Computed values

Calculations on ordered Mg0.5Zn0.5O in R-3m, #166 with HSE yield a net spin moment of 0.00 Bohr magnetons per atom.
Calculations on MnInGaO4 in R3m, #160 with r2SCAN+U+rVV10 yield a net spin moment of 0.00 Bohr magnetons per atom.
With r²SCAN, we obtain for CeMgSi2Te6 in R3 a net spin moment of 0.00 Bohr magnetons per atom.
With r²SCAN, we obtain for LuAuGe in P63mc, #186 a net spin moment of 0.00 Bohr magnetons per atom.
With r2SCAN+rVV10, we obtain for wurtz-kesterite Ag2CdSnS4 a net spin moment of 0.00 Bohr magnetons per atom.
Calculations on cobalt(III) bromide in Cmc21, #36 with r²SCAN yield a net spin moment of 0.00 Bohr magnetons per atom.
With r²SCAN, we obtain for KAgF3 in Pm-3m a net spin moment of 0.00 Bohr magnetons per atom.
Calculations on Ba2VWO6 in Fm-3m, #225 with r2SCAN+U yield a net spin moment of 0.00 Bohr magnetons per atom.
Calculations on ordered Mg0.75Zn0.25Ag in I4/mmm, #139 with r²SCAN yield a net spin moment of 0.00 Bohr magnetons per atom.
With r²SCAN, we obtain for PdGa in Pm-3m, #221 a net spin moment of 0.00 Bohr magnetons per atom.
With HSEsol, we obtain for BaPb2Cl6 in Pnma, #62 a net spin moment of 0.00 Bohr magnetons per atom.
With r²SCAN, we obtain for diamond cubic Si in Fd-3m a net spin moment of 0.00 Bohr magnetons per atom.
With HSE, we obtain for tribarium tungstate in I4/m, #87 a net spin moment of 0.00 Bohr magnetons per atom.
Calculations on Li2ReO4 in Cmce, #64 with GGA-PBEsol yield a net spin moment of 0.00 Bohr magnetons per atom.
Calculations on BaNb2(CN)8 in P422, #89 with GGA-PBEsol yield a net spin moment of 0.00 Bohr magnetons per atom.
Calculations on sodium tetrachlorogallate in P212121, #19 with r2SCAN+rVV10 yield a net spin moment of 0.00 Bohr magnetons per atom.
Calculations on ZrNiGe in R3m, #160 with GGA-PBE yield a net spin moment of 0.00 Bohr magnetons per atom.
With r²SCAN, we obtain for Hf3Rh2C2 in I4/mmm, #139 a net spin moment of 0.00 Bohr magnetons per atom.
Calculations on yttrium trifluoride in P63/mmc, #194 with r²SCAN yield a net spin moment of 0.00 Bohr magnetons per atom.
Calculations on LuScNiSi2 in C2/m, #12 with r²SCAN yield a net spin moment of 0.13 Bohr magnetons per atom.
With r²SCAN, we obtain for Co4PtP in P3m1 a net spin moment of 1.12 Bohr magnetons per atom.
Calculations on ilmenite-type manganese metagermanate in R-3, #148 with r2SCAN+U yield a net spin moment of 0.00 Bohr magnetons per atom.
Calculations on LiVRe2O6 in R3, #146 with r2SCAN+U yield a net spin moment of 0.20 Bohr magnetons per atom.
With r2SCAN+rVV10, we obtain for K2LiLaBi2 in P-4m2, #115 a net spin moment of 0.00 Bohr magnetons per atom.
Calculations on Ba4PbBi3O12 in P2/m with r²SCAN yield a net spin moment of 0.00 Bohr magnetons per atom.
Calculations on Sc2CICl in P3m1, #156 with r2SCAN+rVV10 yield a net spin moment of 0.00 Bohr magnetons per atom.
Calculations on Th3Pd3Sb4 in I-43d with r²SCAN yield a net spin moment of 0.00 Bohr magnetons per atom.
With GGA-PBE, we obtain for Ca(HF2)2 in Fddd a net spin moment of 0.00 Bohr magnetons per atom.
Calculations on BaLaCoPtO6 in R-3, #148 with r2SCAN+U yield a net spin moment of 0.10 Bohr magnetons per atom.
Calculations on aluminum antimonide in I-43d, #220 with r2SCAN+rVV10 yield a net spin moment of 0.00 Bohr magnetons per atom.
With r²SCAN, we obtain for L10 CrPd a net spin moment of 0.00 Bohr magnetons per atom.
With r²SCAN, we obtain for Zr4NiPd in I422, #97 a net spin moment of 0.00 Bohr magnetons per atom.